[DFT-PBEsol] orthorhombic Fe2PtNi in Pmm2, -1.5% biaxial strain in (010), no Poisson relaxation: magnetic moment = 1.52 μB per atom